Calculated properties

[HSE06] monoclinic CuHgSe2O6 in P2_1/c: theoretical VBM–CBM gap = 3.86 eV
[r²SCAN+rVV10] La5Si2As2 in Cmce: La 5d projected DOS at the Fermi level (states/eV per La atom) = 1.08, La 4f projected DOS at the Fermi level (states/eV per La atom) = 0.081, Si 3p projected DOS at the Fermi level (states/eV per Si atom) = 0.18, As 4s projected DOS at the Fermi level (states/eV per As atom) = 0.012, As 4p projected DOS at the Fermi level (states/eV per As atom) = 0.083